First-principles data

Calculations on C on Si's site with added H near the interface of SiO2 on Si(001) (3.8 Å into the Si from interface 1) with HISS (remark: one site in one model; one charge is only metastable; the same calculation in HSE06 missed its lab check) yield a transition level above valence band of Si (+1/0) of -0.04 eV.
With r²SCAN, we obtain for a Si dangling bond (backed by two Si and one O) near the interface of HfO2/SiO2 on Si(001) (0.5 Å into the Si from interface 4, the lower (001) face of Si against SiO2) (remark: one site in one model; one charge is only metastable; the same calculation in HSE06 failed its lab check) a transition level above valence band of Si (+1/0) of -0.03 eV and a transition level above valence band of Si (0/-1) of 0.84 eV.